Calculated properties

At the PBE level, Pb2AlNbO6 (P4/mmm) shows a hole mass (harmonic mean over directions) of 0.476 m_e. According to PET-OMat-S (machine-learned potential), NaGe5 (P-421m) (remark: without LO-TO splitting) has a highest zone-center phonon frequency of 269 cm-1. At the PBE level, InAlPAs (Pmm2) (+1% uniaxial strain along [100]) shows a hole mass (harmonic mean over directions) of 0.188 m_e. At the PBE level, Mg2HoCoCu8 (P63/mmc, No. 194) shows a volume of 15 Å³/atom.